DFT results

Crystal & Symmetry & Functional & Magnetic moment [μB/atom] \\
\hline
tetragonal Cd5 Li2 Si1 Te8 & I-4m2 & r2SCAN+rVV10 & 0.00 \\
trigonal Cs1 O8 Sb3 & P-3m1 & DFT-r2SCAN & 0.00 \\
rhombohedral Hf1 N8 Zr5 & R-3m & DFT-r2SCAN & 0.00 \\
orthorhombic Al1 Bi2 La2 Mg1 O9 Sr5 & Cmmm & DFT-r2SCAN & 0.00 \\